## PtTa₂S₆ in C2/m, S-site Se (Se_S) (site 2 of 3), 1 in 18
BEEF-vdW results
density of states within about 0.4 eV of the Fermi energy: 0.122 states/eV per atom

## NbSn₂S₆ in P3̄1m
mBEEF results
density of states within about 0.2 eV of the Fermi energy: 0.230 states/eV per atom

## η-TiNi3 in P63/mmc, (0001) surface, 14.4 Å film
PBEsol results
work function: 5.12 eV

## CaIr2SiGe in I4mm, (100) surface, 8.2 Å film
PET-OMat-S (machine-learned potential) results
γ_surf: 1.58 J/m²